First-principles data

rVV10 predicts that a neutral selenium-on-platinum antisite (SePt) (site 3 of 4) in ordered PtSe1.5Te0.5 in P3m1, no. 156 (36-atom supercell, referenced to the pure elements) has a formation enthalpy of 1.4 eV.